First-principles data

* NaAgGeSeS2 (space group Cc): r2SCAN+rVV10 energy of formation -0.6 eV per atom